DFT results

- a shorted capacitor of polar (Pca21) Hf0.5Zr0.5O2 (001) between Ti-ended TiN(111) electrodes, 8 cation planes thick, ordered alloy, rock-salt TiN strained to fit the film, abrupt single-domain model, polarization counted from cubic fluorite, polarized from bottom to top, with one O vacancy between cation planes 2 and 3 from the bottom, on a site that is threefold in the bulk, one per 79 Å², neutral cell, planes counted from the interface that the polarization points away from: r²SCAN+rVV10 (remark: not checked against measurements; the film became distorted at an interface) mean Bader charge per cation in cation plane 1 2.19 e, mean Bader charge per cation in cation plane 2 2.54 e, mean Bader charge per cation in cation plane 3 2.60 e, mean Bader charge per cation in cation plane 4 2.67 e, mean Bader charge per cation in cation plane 5 2.67 e, mean Bader charge per cation in cation plane 6 2.64 e
- short-circuited Pt(111)/Hf0.5Zr0.5O2(111)/Pt(111) capacitor with the film in the ferroelectric Pca2_1 phase, 6 cation planes thick, ordered alloy, fcc Pt strained to fit the film, abrupt single-domain model, polarization counted from cubic fluorite, with 1 O added for each outermost cation at its top interface, polarized toward the top interface, planes counted from the interface that the polarization points away from: r²SCAN+rVV10 (remark: not checked against measurements; an electrode reconstructed) mean Bader charge per cation in cation plane 1 2.62 e, mean Bader charge per cation in cation plane 2 2.67 e, mean Bader charge per cation in cation plane 3 2.67 e, mean Bader charge per cation in cation plane 4 2.67 e, mean Bader charge per cation in cation plane 5 2.67 e, mean Bader charge per cation in cation plane 6 2.67 e